At the GGA-PBEsol level, Mo at the symmetric Σ11 (113)[1-10] tilt GB in face-centered cubic Cu (1.18 solutes per nm² of boundary) (remark: the same calculation in r2SCAN missed its lab check) shows an E_seg at the most stable site (reference: most stable site in bulk Cu, negative = bound) of -0.20 eV.